DFT results

At the MACE-MPA-0+D3(BJ) (machine-learned potential) level, an ultrathin sheet of brucite (MgH2O2) (5 layers) shows a cleavage energy Ecl of 0.5 J m-2.
According to AM05, Se incorporated on the P sublattice in trigonal In3P2As (space group P-3m1) (1 in 8) has a substitutional energy of -1.1 eV.
At the PBEsol level, hexagonal BaAgBi (space group P63/mmc) shows a ΔEf of -0.7 eV per atom.
As measured, NbC (Fm-3m) has a mean surface energy of 2.35 J/m². According to PET-OMAD-S (machine-learned potential), the (11-20) surface plane of hexagonal niobium carbide (space group P63/mmc) (4.7 Å film) has a γ_surf of 3.2 J m-2.